Calculated properties

compound & symmetry & system & method & work function [eV] \\
\hline
Co2NiSi6 & Immm & (100) surface, 7.5 Å film & GGA-PBEsol & 5.07 \\
TiPtSi2 & Pmc21 & (010) surface, 13.3 Å film & optB86b-vdW & 4.89 \\
Ca$_{3}$Hg$_{2}$ & - & (100)-cut slab, ~8 Å thick, outermost Hg replaced by Tl & GGA-PBEsol & 3.16 \\
TiNiGe2 & Pmn21 & (010) surface, 11.8 Å film & r²SCAN & 4.05 \\